Computed values

compound; space group; system; functional; remark; result; experiment
second transition state in the aqueous oxidation of the Si-Ge bond of SiH2(OH)-Ge(SiH3)3 (a cluster model of SiGe) by peracetic acid; -; "3 further explicit waters, etchant at 1 mol/L, multistep oxidation; at this point: Ge-O forms, Si-Ge breaks and O-O breaks"; B3LYP-D4/C-PCM; -; "Si(central)–Ge(leaving) bond length 2.485 Å; abs(ν_imag) 313 1/cm"; -
gallium nitride; -; Mg on the Ga site next to a missing N atom (Mg_Ga–v_N), charge +1, spin 1/2, about Cs symmetry, nucleus: Ga with 4 N at 1.93 to 2.00 Å, 6.25 Å from the atom with the most spin; HSE06; "this charge is never the stable one; rough, as it's sensitive to the k-mesh; the isotropic part lacks core polarization"; "⁶⁹Ga principal hyperfine coupling constant (smallest in magnitude) 22.8 MHz; intermediate-magnitude principal value of the ⁶⁹Ga hyperfine tensor 23.0 MHz; ⁶⁹Ga A-tensor eigenvalue of largest magnitude 26.9 MHz"; -
cubic RuTi; Pm-3m, #221; Co on the Ru site (Co_Ru), chemical-potential range limited by precipitation of the pure elements or by vacancies forming spontaneously, without other compounds as competing phases; RPBE on r²SCAN geometries; not checked against measurements; "defect formation energy of dissolved Co, Ru-rich chemical potentials, bulk Co reference 0.88 eV; defect formation energy of dissolved Co, Ti-rich chemical potentials, bulk Co reference -0.60 eV"; -
reaction in which H2O2 oxidizes the Si–Ge bond of Si(OSiH3)(GeH3)2-GeH3, a molecular model of SiGe underneath its native oxide, in water; -; extra explicit H2O: 3, etchant: 1 mol/L, reaction type: multistep oxidation; PBE0-D3(BJ)/SMD//B3LYP-D4; "this method missed its lab check; in ωB97M-V/SMD it lies below a neighboring minimum, so is no barrier from that side"; Gibbs activation energy ΔG‡ of TS1 measured from the separate reactants (2 H transfers with formation of the Si-O bond, 25 °C) 80.0 kJ mol⁻¹; -
amorphous Ga-Zn mixed oxide with a molar Ga-to-Zn ratio of 2:1; -; O atom (bonded to 1 Ga and 2 Zn at 1.80 to 1.98 Å), sample 1, generated by quenching, no defect introduced; r2SCAN; "such values missed their lab check; a learned potential made the glass"; "C_Q(¹⁷O) 4.90 MHz; quadrupolar asymmetry 0.43"; -
low-density amorphous InGaZnO4 (5.53 g/cm³); -; In atom (bonded to 5 O at 2.05 to 2.43 Å), sample 4, generated by quenching, no defect introduced; HSE06 on r²SCAN geometries; "such values missed their lab check, which had only other elements; a learned potential made the glass"; ¹¹⁵In quadrupolar coupling constant C_Q -222 MHz; -
F (interstitial) at the CoSi2/3C-SiC coincidence interface ((111)∥(111), both Si-terminated); -; area per solute 1.10 nm², supercell with 9:13 surface cells, rotation angle 13.9°, in-plane strains in SiC of 1.5% and 1.5%; r2SCAN; "not checked against measurements; an idealized interface, with no sites tried inside the SiC; includes a transfer of charge that parted faces wouldn't have"; free-surface segregation energy from an interstitial site in bulk CoSi2 (negative if bound), solute on the SiC fracture surface -6.17 eV; -
the reaction CH2C(O)CHC(CH2)O* → CH2CCHC(CH2)O* + O* on Mo(111); -; -; RPBE//rev-vdW-DF2; -; activation energy from the adsorbed reactant 0.70 eV; -
gas-phase reaction PMe3 + HF → PMe2F + CH4; -; -; ωB97M(2)//PBE0-D3(BJ); "not checked against measurements; the barrier from the reactants' complex may be much higher"; enthalpy of activation at 298 K (one step, relative to separated reactants) 248.6 kJ mol⁻¹; -
Ta2N; P-3m1; -; r2SCAN; -; "unit cell dimension a 3.0738 Å; lattice parameter c 4.8948 Å"; a = 3.048, c = 4.918 Å (Mo2C type, pseudohexagonal)
adlayer of iPr-amd on Cu(111); -; 1.41 nm² cell, iPr-amd: N,N'-diisopropylacetamidinate; r²SCAN+rVV10//rev-vdW-DF2; not checked against measurements; "average formation energy per adsorbate at a coverage of 0.7 nm⁻², relative to gas-phase CH4, NH3 and H2 6.56 eV; average formation energy per adsorbate at a coverage of 1.4 nm⁻², relative to gas-phase CH4, NH3 and H2 6.53 eV; average formation energy per adsorbate at a coverage of 2.1 nm⁻², relative to gas-phase CH4, NH3 and H2 7.03 eV"; -
loss of one F atom from adsorbed SiHF3 to the surface, forming SiHF2* and F*, on Si-terminated TaSi2(10-12); -; -; rev-vdW-DF2; "this method missed its lab check; a lower path, on which other bonds change too, may exist"; "activation energy from the adsorbed reactant 0.84 eV; apparent activation energy relative to the gas-phase reactant 0.60 eV"; -
gaseous WF3; -; name: tungsten trifluoride; r²SCAN-D4//ωB97X-D3(BJ); "not checked against measurements; includes a large, rough spin-orbit shift; a ground state's spin is unsure"; first adiabatic ionization energy 8.28 eV; -
an isolated pair of neutral Mn and Xe atoms; -; lowest electronic state found, spin-unrestricted; scalar-relativistic r²SCAN; -; "⟨S^2⟩ at 0.7 Å separation 0.75; ⟨S^2⟩ at 0.8 Å separation 0.76; ⟨S^2⟩ at 0.9 Å separation 0.76; ⟨S^2⟩ at 1 Å separation 0.75; ⟨S^2⟩ at 1.1 Å separation 0.78; ⟨S^2⟩ at 1.2 Å separation 3.76"; -
gaseous AlH2(CF3)⁻; -; doublet, anion of: dihydrido(trifluoromethyl)aluminium; ωB97X-D3(BJ); -; "Hirshfeld charge q(Al) -0.07 e; Hirshfeld charge per H atom -0.23 e; trifluoromethyl group charge (Hirshfeld) -0.47 e; Hirshfeld ρs(Al) 0.82; Hirshfeld spin population per H atom 0.05; Hirshfeld spin population of the trifluoromethyl group 0.08"; -
gaseous SiHFI2; -; name: fluorodiiodosilane; binary-encounter-Bethe (BEB) theory on Hartree-Fock orbitals with an ωB97M-V threshold; not checked against measurements; "electron-impact TICS at 70 eV 13.5 Å²; electron-impact TICS at 100 eV 12.6 Å²; electron-impact TICS at 200 eV 9.48 Å²; electron-impact TICS at 500 eV 5.37 Å²; electron-impact TICS at 1000 eV 3.21 Å²"; -
amorphous Ta2O5 with a surface OH density of 4.7 nm⁻²; -; etch step *Ta + *OH + HF(g) → *Ta-F + H2O(g) (HF turning OH into H2O), at a site with one Ta that starts bonded to O at 1.88, O at 1.93, O at 1.98, O at 2.01, O at 2.02 and O at 2.14 Å, 1.27 nm² cell; HSE06-D3(BJ)//r²SCAN+rVV10; "not checked against measurements; one patch of a glass that a learned potential made; the surface is metastable, as it has a lower form"; "adsorption energy E_ads before reaction (negative = exothermic) -0.84 eV; reaction energy ΔEr (free reactants → free products) 0.49 eV; E(separated products) − E(separated reactants) at the best site found -0.53 eV; ΔE (separated reactants → adsorbed products) -0.69 eV"; -
bare Ru(0001) slab; -; "reaction [C2H5O]* + HfI4 → I* + [C2H5O]HfI3 at a full inhibitor layer of ethanol (bound by EtOH → C2H5O* + ½ H2; 5.7 per nm²), less one molecule per cell,, 1.57 nm² of surface per supercell"; optB88-vdW//r²SCAN+rVV10; "not checked against measurements; a lower path may exist; from a constrained structure, not a true saddle; the top may be a constrained point on the way into the layer"; TS energy relative to separated reactants -0.26 eV; -
rhombohedral PZT 50/50; R3m, #160; Cu on the Pb site (Cu_Pb), at the 3a Wyckoff position with 9 O nearest neighbours, average distance 2.77 Å; r2SCAN; -; "minimum Cu–O interatomic distance in charge state +1 1.84 Å; off-center displacement of Cu (charge state +1) 1.49 Å; minimum Cu–O interatomic distance in charge state 0 1.96 Å; off-center displacement of Cu (charge state 0) 1.44 Å; minimum Cu–O interatomic distance in charge state -1 1.92 Å; off-center displacement of Cu (charge state -1) 1.41 Å"; -
the reaction Ta(NH)Cl5* → Ta(NH)Cl4* + Cl* on N-terminated ε-TaN(10-11); -; -; optB88-vdW//rev-vdW-DF2; the same calculation in rev-vdW-DF2 missed its lab check; activation energy from the adsorbed reactant 0.03 eV; -
gas-phase dissociative ionization e⁻ + AlMe(tBu) → AlMe⁺ + tBu + 2 e⁻; -; -; ωB97M-V//ωB97X-D3(BJ); not checked against measurements; thermochemical threshold at 0 K 8.93 eV; -
SiCl4/m-ZrO2(-111) adsorption system, fluorinated surface with 18.0 fluorine atoms/nm²; -; coverage 0.75 × 10¹⁴ cm⁻², molecular state; r²SCAN+rVV10; the surface is metastable, as it has a lower form; "total Bader charge summed over the adsorbate atoms, net of nuclear charge 0.04 e; shift in the local vacuum level above the surface upon adsorption -0.15 eV"; -
oxygen vacancy near the a-Al2O3/a-InGaZn4O7 interface; -; distance to interface 2 = 5.0 Å, in a-InGaZn4O7, nearest neighbors 1 × Ga, 3 × In, 1 × Zn; HISS; "one site in one model; a metastable level in HSE06; the glass itself may hold the carrier; not converged with the cell's size; a lower structure may be missing; the same calculation in HSE06 missed its lab check"; thermodynamic charge-state transition energy (+2/+1) measured from the valence band top of amorphous InGaZn4O7 3.22 eV; -
stack of amorphous Al2O3 on monolayer WSe2; -; the stack's interface 2; HISS; "one small model of the interface; the same calculation in HSE06 missed its lab check"; "valence band offset (VBM of monolayer WSe2 less that of amorphous Al2O3) 2.79 eV; conduction band offset (CBM of amorphous Al2O3 less that of monolayer WSe2) 1.90 eV"; -
an isolated pair of neutral Al and Sn atoms; -; lowest electronic state found, head-on collision, by centre-of-mass energy; scalar-relativistic PBE0; not checked against measurements; r_min at 1000 eV 0.536 Å; -
gaseous RuF(NH2)⁺; -; cation of: amidofluororuthenium; ωB97M-V//ωB97X-D3(BJ); -; lowest-energy spin multiplicity 4; -
AlMe2Cl adsorbed on a free monolayer of WS2; -; coverage 0.72 per nm², intact; HSE06-D3//r²SCAN+rVV10; not checked against measurements; adsorption energy with respect to 1/2 (AlMe2Cl)2(g) -0.15 eV; -
cubic nickel disilicide; Fm-3m, #225; nickel–silicon divacancy; PBEsol; "the same calculation in r2SCAN missed its lab check on diffusion in compounds; which defect holds an off-stoichiometry is unsure"; defect formation energy (effective), E_f^eff, for the on-stoichiometry crystal at 300 °C 1.53 eV; -
rough fcc Al(111) surface with 0.25 monolayer of self-adatoms randomly distributed over lattice sites; -; mean over 2 configurations, 111 Å² surface unit cell; r²SCAN + Boltzmann transport; this method missed its lab check; "diffuse scattering fraction 1 - p (0 for specular scattering) 0.763; thickness-normalized surface resistivity contribution, Δρ·t per surface, thick film 7.23 μΩ cm nm"; -
Ga2O3 (amorphous); -; "Ga atom (bonded to 4 O; 3.79 Å from the defect) at interstitial H (charge +1; as a hydroxyl; nearest metals Ga at 2.5 Å, Ga at 2.6 Å, Ga at 2.6 Å, Ga at 3.2 Å and Ga at 3.3 Å)"; LAK on r²SCAN geometries; "such values missed their lab check; a learned potential made the glass"; C_Q (e²qQ/h) of ⁷¹Ga 14.2 MHz; -
interstitial H in the SiO2/Si(110) interface region; -; distance to interface 2 = 5.2 Å, in a-SiO2, CN(O) = 1 at q = +1, CN(Si) = 1 at q = -1; HSE06; "one site in one model; a lower state of another sort isn't counted; its depth differs with its charge; this method missed its lab check"; effective correlation energy U_eff at charge state 0 -1.33 eV; -
sinoite (disilicon dinitride oxide); -; N antisite on the O site next to a N antisite on the O site (N_O–N_O), charge +2, C1 but nearly Cs symmetry, atom: the other of the defect's two N, with 1 N and 2 Si as neighbours; r2SCAN; -; "highest local vibrational mode (LVM) frequency with only this atom allowed to move 1024 1/cm; ν̃_E (intermediate-stiffness axis, all other atoms fixed) 737 1/cm; lowest principal Einstein frequency of the atom with the rest of the lattice held fixed 459 1/cm"; -